DFT results

With PBEsol ΔSCF on r²SCAN+rVV10 geometries, we obtain for a surface Si atom (bonded to 3 Si, and to Cl of the adsorbate; 0.3 Å below the adsorbate-free surface's top heavy atom) beside reacted SiHCl3 (split into Cl2HSi (on Si) and Cl (on Si)) on Si(100)-p(2×2) (clean, buckled dimers) (surface coverage 0.85 nm⁻²) (remark: its lab check passed, but had no case like this; other products may be lower) a core-level Si 2p3/2 binding energy (from the vacuum level of the adsorbate-free surface, calibrated to one measured line) of 105.13 eV and a core-level Si 2p3/2 binding-energy shift (relative to the substrate's own line) of 0.79 eV.